Simulation summary

r2SCAN meta-GGA run on diffusion of the As interstitial or interstitialcy along the Σ5 (310)[001] symmetric tilt grain boundary in diamond-cubic Si, q = 0 e (remark: not checked against measurements) finished: energy of segregation of the defect from the Si bulk (negative when exothermic) = -1.54 eV